Task: estimate the hybrid DFT (HSE06) result for a neutral P vacancy in K3BP2 in C2/c (24-atom cell).
Answer: mean radial shift ⟨Δr⟩ of the defect's first neighbours (negative if inward) -0.606 Å and maximum atomic displacement in the host lattice 0.678 Å